First-principles data

Formula; Case; Functional; Remark; Average chain tilt angle with respect to the surface normal [°]
bare hexagonal La2O3(0001); ordered monolayer of the phosphonic acid C8H19O3P (R-PO(OH)2 → RPO3H* + H*, R = octyl, H* on a surface anion), 4.99 molecules per nm², 2 per cell; rev-vdW-DF2; "this kind of calculation missed its lab check; such tilts were far too large; protons moved, so the layer isn't quite the equation's product; includes a rearrangement of the surface"; 12.5
clean GaN(10-10) surface; ordered monolayer of the phosphonic acid C11H25O3P (R-PO(OH)2 → RPO3H* + H*, R = undecyl, H* on a surface anion), coverage 2.43 molecules nm⁻², 2 per surface cell; rev-vdW-DF2; "this kind of calculation missed its lab check; such tilts were far too large; protons moved, so the layer isn't quite the equation's product"; 64
bare RuAl(110); ordered monolayer of the amine C10H6F17N (R-NH2 → RNH2*, R = 1H,1H,2H,2H-perfluorodecyl), 3.19 molecules per nm², 2 per cell; rev-vdW-DF2; "this kind of calculation missed its lab check; r2SCAN+rVV10's magnetism here may be an artefact; such tilts were far too large"; 35
clean NiAl(110) surface; ordered monolayer of the phosphonic acid C18H39O3P (R-PO(OH)2 → RPO3H* + ½ H2, R = octadecyl), coverage 3.46 molecules nm⁻², 2 per surface cell; rev-vdW-DF2; "this kind of calculation missed its lab check; such tilts were far too large"; 53.5
(110) face of bare tantalum; ordered monolayer of the alkyne C10H18 (R-C≡CH → RCC* + ½ H2, R = octyl), coverage 5.21 molecules nm⁻², 2 per surface cell; rev-vdW-DF2; "this kind of calculation missed its lab check; such tilts were far too large"; 10
clean MgO(100) surface; ordered monolayer of the thiol C10H5F17S (R-SH → RS* + H*, R = 1H,1H,2H,2H-perfluorodecyl, H* on a surface anion), coverage 3.79 molecules nm⁻², 2 per surface cell; rev-vdW-DF2; "this kind of calculation missed its lab check; such tilts were far too large; protons moved, so the layer isn't quite the equation's product"; 24
pristine (101) face of TiO2 in the anatase structure; ordered monolayer of the thiol C7H8S (R-SH → RS* + H*, R = benzyl, H* on a surface anion), coverage 5.17 molecules nm⁻², 2 per surface cell; rev-vdW-DF2; "this kind of calculation missed its lab check; such tilts were far too large; protons moved, so the layer isn't quite the equation's product"; 13.5
bare Cu(100); ordered monolayer of the carboxylic acid C8H8O2 (R-COOH → RCOO* + ½ H2, R = benzyl), 4.51 molecules per nm², 2 per cell; rev-vdW-DF2; "this kind of calculation missed its lab check; such tilts were far too large"; 38.5
(110) face of bare tungsten; ordered monolayer of the carboxylic acid C7HF5O2 (R-COOH → RCOO* + ½ H2, R = pentafluorophenyl), coverage 4.04 molecules nm⁻², 2 per surface cell; rev-vdW-DF2; "this kind of calculation missed its lab check; such tilts were far too large"; 5.5
bare rutile SnO2(110); ordered monolayer of the amine C10H6F17N (R-NH2 → RNH2*, R = 1H,1H,2H,2H-perfluorodecyl), coverage 1.86 molecules nm⁻², 2 per surface cell; rev-vdW-DF2; "this kind of calculation missed its lab check; sensitive to the slab's thickness; such tilts were far too large"; 62